At the HSE06 ΔSCF on r2SCAN+rVV10 geometries level, an F atom (bonded to Ge of the surface; one of 2 alike) of reacted F2 (split into 2 × F (on Ge)) on OH- and H-passivated Ge(100)-2×1 (one of each per dimer, OH lining one side of the row and H the other) (coverage 0.78 per nm²) (remark: other products may be lower) shows an EB(F 1s) (adsorbate-free surface E_vac = 0, calibrated to one experimental line) of 689.08 eV.
At the DD-r2SCAN level, the S–N complex (S_C–N_i) in 4H-SiC (in its lowest form at each charge) (remark: not checked against measurements) shows a trace of the relaxation volume tensor for q = -1, EF at the VBM of 20.9 Å^3, a relaxation volume in charge state -1 with the Fermi level at the conduction band minimum of 20.4 Å^3, a dΔE_f/dε for (001) in-plane biaxial strain (positive in tension), q = -1, εF = 0 at the VBM of -488 meV/%, a strain derivative of the defect formation energy for uniaxial stress along [100] (tensile strain positive), charge state -1, EF at the VBM, minimum over defect orientations of -203 meV/% and a max ∂E_form/∂ε for [100] uniaxial stress, tension positive, maximum taken over orientations, charge state q = -1, εF = VBM of -178 meV/%.
At the r²SCAN level, an O atom (bonded to 4 In and 1 Zn; to 3 In and 1 Zn without the defect; 3.74 Å from the defect) at an O vacancy (charge +2; the missing O was bonded to 3 In; nearest metals In at 2.4 Å, In at 2.5 Å, Zn at 2.8 Å, In at 3.2 Å and In at 3.4 Å) in amorphous In-Zn-O with In:Zn = 2:1 (remark: not checked against measurements; a learned potential made the glass; without the cell's charged background, about 0.2 eV higher per unit of positive charge; with the core hole its sign may differ) shows an initial-state O 1s core-level shift (CLS) from the mean O binding energy in the defect-free film of 0.06 eV and a change in the atom's initial-state O 1s binding energy on introducing the defect of 0.17 eV.
According to r2SCAN+rVV10 on r2SCAN geometries, an extra Tl atom in porous organosilicate dielectric (SiCOH) with 2 CH3 : 3 Si (charge +1, mean over cells) (remark: not checked against measurements; the glass is a bond-switching model; a saddle is unconfirmed) has an Em for migration 10 Å away from the lowest-energy site of 0.51 eV.
At the HSE06 on r2SCAN geometries level, a Ga atom (bonded to 4 O at 1.81 to 1.89 Å) (the lower in coupling of 2 such) in amorphous oxide with a metal composition of In:Ga:Zn = 1:1:4 (defect-free, quenched sample 5) (remark: such values missed their lab check; a learned potential made the glass) shows a ⁷¹Ga quadrupolar coupling constant C_Q of -13.2 MHz.
At the DD-PBE0 on r2SCAN geometries level, an extra Sn atom in organosilicate glass (SiCOH) with one methyl group to three Si (charge 0, mean over cells' lowest sites) (remark: not checked against measurements; the glass is a bond-switching model) shows a solution energy relative to a free Sn atom of -0.60 eV.
At the r2SCAN+rVV10 level, the etch step (*Ge)GeH3 → *GeH + GeH2(g) (GeH2 leaving; once the site has reacted with 2 H2) on H-covered Si0.5Ge0.5(100) surface (2×1, 1 H on each dimer atom) (1.22 nm² cell) (remark: this method missed its lab check on barriers; a lower path may exist; one random arrangement of the alloy; the products lie above the transition state; the saddle covers only part of the step) shows an activation barrier of 1.42 eV and an overall activation energy (maximum energy rise from any state to any later state, desorption included) of 2.20 eV.
At the level of a mean-field microkinetic model on rev-vdW-DF2 (worse than guessing on published processes), thermal ALD of Cu on Cu(111) from [Cu(Me-amd)]2, then CH3CH2I, then H2 (doses: 10 Pa for 2 s then 100 Pa for 10 s then 100 Pa for 10 s, with 5 s purges, Me-amd: N,N'-dimethylacetamidinate) (remark: this model missed its lab check; the precursor already loosens a ligand as it lands; the model has no sink for the precursor's carbon, so any that stays limits growth; rests on which adsorbates are assumed to crowd each other) shows an onset temperature of the ALD window in a scan from 50 to 400 °C of 50 °C.
At the PBEsol level, Rh2Si (Pnma) (Co2Si-type structure, axes b < a < c, in shear on (101) along [010], other stresses relaxed) shows a τ_true(γ = 15.8%) of 11.8 GPa and a τ_true(γ = 17.5%) of 11.4 GPa.
According to r2SCAN+rVV10//rev-vdW-DF2, the dissociation of adsorbed N2H4 into adsorbed NH2NH and H on Ir(111) at an EtCp precoverage of 1.2 nm⁻² (1.61 nm² cell) (remark: the same calculation in rev-vdW-DF2 missed its lab check on clean surfaces' barriers; any barrier to entering the layer is left out) has a transition-state level on the energy profile, with the gas-phase reactant as zero of -0.88 eV.
According to rev-vdW-DF2, SiCl2CH3 on the Mo/Si-terminated (110) surface of tetragonal MoSi2 has a q_ads (Bader) of -0.55 e, a ΔΦ upon adsorption (1 adsorbate per 1.25 nm²) of 0.00 eV and a highest harmonic wavenumber of the adsorbate of 3038 cm⁻¹.
At the PBEsol ΔSCF on r2SCAN+rVV10 geometries level, a C atom (bonded to 2 H, C and Si) of intact adsorbed (3-aminopropyl)triethoxysilane on amorphous SiO2 bearing 4.1 fluorine atoms per square nanometer (coverage 0.69 per nm²) (remark: not checked against measurements; one small patch, and a learned potential made the glass; the surface is metastable, as it has a lower form) shows a core-level C 1s binding-energy shift (relative to C bonded to 2 H, C and Si in gaseous APTES) of 0.33 eV.